First-principles data

crystal  case  method  remark  result
amorphous SiBCN with 8% H (modelled as Si28B24N54C8H10)  reaction Si-C + H2O → Si-OH + H-C of one molecule with one Si-C bond, at one 1.9 Å bond picked as typical, with the attacked Si bonded to 2 N and 2 C, and the leaving C to 2 B and 2 Si at angles of 95°, 115° and 130° to the bond  r2SCAN+rVV10  the glass is a bond-switching model; this glass's gap and easiest reactions may be those of defects  ZPE correction to the energy of the reactant complex (relative to the isolated molecule and pristine glass) 0.11 eV
acetic acid adsorbed on Si(110), with one H on each top Si atom  coverage 0.80 per nm², intact  RPBE-D3//r2SCAN+rVV10  not checked against measurements; at best metastable, as a reacted form is lower in r2SCAN+rVV10  electronic adsorption energy ΔE_ads, exothermic negative -0.22 eV
amorphous In-Ga-Zn oxide (In:Ga:Zn = 4:2:3)  In atom (neighbours O at 2.08, 2.11, 2.14, 2.14 and 2.24 Å; nearest metal In at 3.19 Å), defect-free, quenched sample 3  r²SCAN  not checked against measurements; a learned potential made the glass  initial-state contribution to the In 1s binding energy shift from the average over In atoms in the defect-free film 0.01 eV
lanthanum-doped wurtzite Al0.75Sc0.25N (8.33% of cation sites)  (0001) epitaxial film, biaxial strain of +2%, alloy modelled by one Al32Sc12La4N48 SQS, spatially uniform P reversal passing through hexagonal BN-like layers  LDA  not checked against measurements  barrier height for polarization switching 185.0 meV per formula unit; energy offset of the reversed-polarization state from the starting state, without dopant migration 24.9 meV per formula unit; Ps = ΔP/2 along the c axis 96.9 μC/cm²